Simulation summary

HSE06 ΔSCF on r2SCAN+rVV10 geometries gives a surface Zn atom (bonded to 3 O, and to O of the adsorbate; 0.8 Å below the adsorbate-free surface's top heavy atom) beside intact adsorbed MoO2Cl2 on a-InGaZnO$_4$ with OH coverage of 6.9 nm⁻² (0.86 nm⁻² coverage) (remark: its lab check passed, but had no case like this; one small patch, and a learned potential made the glass; the surface is metastable, as it has a lower form; partly dissociated, with a bond stretched by over 18%; at best metastable, as a reacted form is lower; a bond of the surface opens) a core-level Zn 2p3/2 binding-energy shift (relative to the substrate's own line) of 0.27 eV.